Simulation summary

r2SCAN+rVV10 run on Al2Ga2La (I4/mmm) finished: magnetic moment per atom = 0.00 μ_B/atom